{"compound": "MnFe₃PdCo₅", "space_group": "No. 25", "method": "PBEsol", "remark": "doubtful", "compression modulus [GPa]": 207}
{"compound": "ZrPt₂Se₆", "space_group": "No. 12", "method": "r²SCAN+rVV10", "lattice parameter a [Å]": 13.92, "cell parameter along the b axis [Å]": 3.744, "unit-cell edge length c [Å]": 8.239, "theoretical density [g/cm3]": 7.666, "mean distance to the closest neighbouring atom [Å]": 2.541, "β angle of the conventional unit cell [°]": 105.5}